Simulation summary

We ran MACE-MPA-0 (machine-learned potential) on GdMnTiSn2 (I-4m2) (remark: not the ground state) and found that its enthalpy of formation is -0.33 eV per atom.
When AgCuHgSiSe4 (I-4) is calculated with PBEsol+D3(BJ) (remark: doubtful: it includes the strain energy of another functional's geometry), the enthalpy of formation is -0.17 eV per atom.
We ran vdW-DF-cx on YSc3In2N6 (Amm2) (remark: doubtful: it includes the strain energy of another functional's geometry) and found that its enthalpy of formation is -1.50 eV per atom.
We ran r2SCAN-L on dicobalt boride (Co2B) (P6_3/mmc) and found that its enthalpy of formation is -0.01 eV per atom.
We ran DFT-r2SCAN on AuCuSe (Cmcm) and found that its enthalpy of formation is -0.08 eV per atom.
We ran DFT-PBEsol on In3SnBi (P21/m) and found that its enthalpy of formation is 0.00 eV per atom.
We ran DFT-PBEsol on K5CuAs2 (R-3m) and found that its enthalpy of formation is -0.32 eV per atom.
We ran DFT-r2SCAN on Pd2Sn3 (P6_3/mmc) and found that its enthalpy of formation is -0.41 eV per atom.
We ran DFT-PBEsol on BaSi4O9 (C2) and found that its enthalpy of formation is -2.90 eV per atom.
When Th2NAsO (Cm) is calculated with DFT-r2SCAN, the enthalpy of formation is -2.55 eV per atom.
We ran DFT-PBEsol on Ti3WCo2Ge3 (Amm2) and found that its enthalpy of formation is -0.58 eV per atom.
When InAlPBi (P3m1) is calculated with DFT-HSE06 (remark: doubtful: it includes the strain energy of another functional's geometry), the enthalpy of formation is -0.10 eV per atom.